Relaxed structures from a DFT study of these cases:
- perovskite CaTiO3 with 1 Na for Ca and 1 Nb for Ti in 8 formula units; one quasi-random cell, stress-free
- perovskite NaNbO3; stress-free

They can include metastable forms, forms that only their symmetry keeps from distorting, and reference structures, such as a clean host or a free molecule. Many lattices were held, and may come from another functional. Learned potentials proposed many of the starting structures, and made any amorphous part.

A crystal, started in the perovskite structure (7 Ca, 1 Na, 1 Nb, 24 O and 7 Ti atoms), relaxed in r2SCAN+rVV10 with the lattice free:
40
Lattice="7.6604 -0.0004 -0.0656 -0.0004 7.626 0.0009 -0.0656 0.0009 7.6359" pbc="T T T"
O 6.069 1.621 -0.045
O 6.11 5.99 -0.038
Ca 3.631 3.776 0.077
Ca 7.487 3.783 0.108
O 5.491 3.803 1.508
O 3.83 6.048 1.535
O 1.521 0.009 1.626
O 3.838 1.58 1.577
Ti 1.825 1.93 1.949
Ti 5.67 1.934 1.853
Nb 1.867 5.749 1.926
Ti 5.724 5.778 1.879
O 2.332 3.812 2.12
O 0.014 2.278 2.191
O -0.001 5.328 2.23
O 5.95 7.608 2.181
Ca 3.973 0.061 3.634
Na 0.034 0.066 3.76
O 2.24 1.636 3.792
O 5.421 2.188 3.774
O 5.398 5.42 3.769
O 2.299 6.021 3.808
Ca 7.383 3.788 3.927
Ca 3.686 3.791 4.022
O 1.676 3.826 5.324
O -0.022 5.983 5.425
O -0.034 1.66 5.461
O 5.362 7.624 5.506
Ti 1.811 1.897 5.707
Ti 5.667 1.91 5.696
Ti 1.785 5.736 5.691
Ti 5.636 5.712 5.704
O 6.03 3.81 5.889
O 3.802 2.192 5.998
O 3.806 5.427 6.039
O 2.078 7.626 6.088
Ca 0.014 0.031 7.395
Ca 3.94 0.034 7.464
O 1.58 2.241 7.621
O 1.539 5.383 7.616

A crystal, started in the perovskite structure (7 Ca, 1 Na, 1 Nb, 24 O and 7 Ti atoms), relaxed in LDA with the lattice free:
40
Lattice="7.5697 0.0006 -0.0809 0.0006 7.5396 0.0007 -0.0807 0.0007 7.56" pbc="T T T"
O 6.004 1.587 -0.057
O 6.042 5.947 -0.051
O 1.612 2.232 -0.011
Ca 3.57 3.729 0.077
Ca 7.389 3.739 0.109
O 3.778 1.55 1.542
O 5.41 3.77 1.455
O 3.778 6.003 1.503
O 1.465 0.014 1.608
Ti 5.616 1.902 1.823
Ti 5.657 5.696 1.843
Ti 1.81 1.905 1.91
Nb 1.845 5.681 1.902
O 2.322 3.769 2.107
O -0.002 2.277 2.177
O -0.014 5.244 2.216
O 5.874 7.531 2.162
Ca 3.934 0.059 3.556
Na 0.043 0.065 3.715
O 5.336 2.181 3.724
O 5.317 5.348 3.72
O 2.219 1.606 3.756
O 2.278 5.967 3.774
Ca 7.277 3.745 3.883
Ca 3.627 3.749 3.997
O 1.635 3.782 5.254
O 5.261 0.001 5.425
O -0.051 1.629 5.402
O -0.042 5.929 5.37
Ti 1.799 1.87 5.637
Ti 5.6 1.886 5.622
Ti 5.571 5.65 5.631
Ti 1.771 5.666 5.634
O 5.959 3.77 5.824
O 3.736 2.184 5.946
O 3.738 5.35 5.983
O 2.045 0 6.052
Ca 0.016 0.03 7.298
Ca 3.912 0.033 7.371
O 1.493 5.304 7.539

A crystal, started in the perovskite structure (7 Ca, 1 Na, 1 Nb, 24 O and 7 Ti atoms), loosely relaxed in PBEsol with the lattice free:
40
Lattice="7.6593 -0.0009 -0.0739 -0.0009 7.6161 0.0015 -0.0739 0.0015 7.629" pbc="T T T"
O 6.096 5.98 -0.057
Ca 3.601 3.765 0.071
Ca 7.467 3.773 0.101
O 5.473 3.79 1.476
O 3.814 6.033 1.516
O 1.505 0.003 1.603
O 3.821 1.569 1.555
Ti 5.645 1.93 1.832
Ti 1.806 1.925 1.946
Nb 1.85 5.736 1.911
Ti 5.703 5.764 1.866
O 2.323 3.8 2.108
O -0.003 2.275 2.179
O -0.017 5.309 2.215
O 5.92 7.59 2.162
Ca 3.958 0.057 3.608
O 5.384 5.396 3.749
Na 0.006 0.061 3.75
O 2.231 1.626 3.774
O 5.403 2.182 3.753
O 2.285 6.01 3.791
Ca 7.355 3.777 3.912
Ca 3.66 3.779 4.013
O 1.657 3.815 5.296
O -0.041 5.967 5.418
O -0.052 1.653 5.452
O 5.333 7.606 5.481
Ti 1.785 1.895 5.702
Ti 5.639 1.904 5.681
Ti 1.763 5.723 5.675
Ti 5.609 5.695 5.692
O 6.018 3.798 5.868
O 3.783 2.192 5.983
O 3.785 5.403 6.021
O 2.058 7.61 6.078
Ca -0.005 0.023 7.37
Ca 3.923 0.026 7.441
O 5.985 1.604 7.567
O 1.559 2.244 7.6
O 1.52 5.36 7.597

A crystal, started in the perovskite structure (7 Ca, 1 Na, 1 Nb, 24 O and 7 Ti atoms), loosely relaxed in PBEsol with the lattice free:
40
Lattice="7.6246 0.0717 0.0013 0.0717 7.6616 -0.0073 0.0013 -0.0073 7.6164" pbc="T T T"
O 1.61 0.029 1.489
O 0.058 5.43 1.513
O 3.827 1.644 1.611
O 5.414 3.921 1.592
Ti 1.929 1.886 1.932
Ti 5.8 1.882 1.923
Ti 5.759 5.728 1.904
Nb 1.955 5.765 1.927
O 0.029 2.316 2.118
O 6.036 0.069 2.155
O 2.284 3.859 2.221
O 3.879 6.154 2.237
Ca 4.039 0.199 3.835
O 2.131 1.582 3.786
O 5.42 2.195 3.799
Ca 4.012 3.996 3.848
O 6.01 5.424 3.782
O 1.578 5.979 3.797
Na 0.077 0.134 3.852
Ca 0.204 3.884 3.859
O 3.874 6.096 5.348
O 5.995 0.063 5.449
O 2.238 3.874 5.364
O 0.024 2.266 5.482
Ti 1.892 1.838 5.744
Ti 5.772 1.895 5.692
Ti 1.96 5.686 5.728
Ti 5.738 5.751 5.721
O 3.833 1.669 5.974
O 5.445 3.901 5.992
O 0.073 5.449 6.04
O 1.649 0.02 6.084
O 6.059 1.762 7.608
O 1.749 2.329 7.6
Ca 3.759 3.563 7.595
Ca 7.453 3.702 7.588
O 2.421 5.506 7.596
O 5.54 6.158 7.6
Ca 7.508 7.517 7.564
Ca 3.73 7.597 7.567

A crystal, started in the perovskite structure (7 Ca, 1 Na, 1 Nb, 24 O and 7 Ti atoms), loosely relaxed in PBEsol with the lattice free:
40
Lattice="7.6093 0.0033 -0.0021 0.0033 7.636 -0.0727 -0.0021 -0.0728 7.6594" pbc="T T T"
O 5.35 5.449 -0.051
O 5.977 2.239 -0.016
O 1.637 2.28 -0.018
O 2.264 5.409 -0.042
Ca 3.848 7.481 0.078
Ca 3.839 3.636 0.204
O 1.611 0.012 1.515
O 3.805 1.686 1.549
O 5.986 0.008 1.563
O 7.602 5.322 1.626
Nb 1.876 5.75 1.934
Ti 5.701 1.826 1.962
Ti 1.887 1.878 1.997
Ti 5.697 5.711 1.985
O 3.807 6.17 2.134
O 0.013 2.177 2.209
O 2.255 3.83 2.218
O 5.373 3.844 2.187
Ca 7.55 3.925 3.736
Na 7.553 0.121 3.79
O 2.24 1.605 3.805
O 5.385 1.631 3.817
O 1.577 6.032 3.798
O 6.008 5.977 3.779
Ca 3.826 3.579 3.984
Ca 3.833 7.524 4.064
O 3.795 5.505 5.318
O 1.609 3.807 5.382
O 5.987 3.796 5.422
O -0.001 1.599 5.57
Ti 1.897 1.859 5.809
Ti 5.719 1.867 5.778
Ti 1.897 5.656 5.758
Ti 5.689 5.665 5.786
O 3.804 2.23 5.947
O 2.198 -0.026 6.08
O 5.411 -0.027 6.051
O 0.003 5.878 6.132
Ca 7.576 3.832 7.447
Ca 7.576 0.167 7.525

A crystal, started in the perovskite structure (7 Ca, 1 Na, 1 Nb, 24 O and 7 Ti atoms), loosely relaxed in PBEsol with the lattice free:
40
Lattice="7.6538 -0.0659 0.0025 -0.0659 7.6347 -0.0057 0.0025 -0.0057 7.6151" pbc="T T T"
O 5.381 1.646 0.007
O 2.088 2.295 -0.002
O 1.434 5.449 0.002
O 5.937 6.013 0.013
O 2.159 7.61 1.535
O 7.623 1.535 1.57
O 6.021 3.769 1.627
O 3.764 5.331 1.551
Ti 5.788 1.757 1.917
Ti 5.731 5.631 1.926
Nb 1.873 5.691 1.935
Ti 1.934 1.87 1.967
O 5.27 7.567 2.137
O 3.781 2.194 2.176
O 7.596 5.964 2.238
O 1.519 3.786 2.259
O 1.737 1.525 3.8
O 5.989 2.058 3.813
O 5.439 5.315 3.809
O 2.318 5.934 3.819
Na 7.536 0.041 3.864
Ca 3.77 0.185 3.858
Ca 3.684 3.823 3.873
Ca 7.443 3.867 3.866
O 1.58 3.798 5.362
O 7.595 5.91 5.417
O 3.796 2.146 5.451
O 5.312 7.563 5.493
Ti 5.783 1.786 5.719
Ti 1.928 5.629 5.744
Ti 5.789 5.664 5.716
Ti 1.946 1.843 5.758
O 7.628 1.564 6.037
O 5.991 3.748 5.997
O 3.748 5.354 6.072
O 2.127 7.599 6.059
Ca 0.057 3.547 7.606
Ca 4.051 3.575 7.613
Ca 3.969 7.389 7.588
Ca 0.135 7.505 7.569
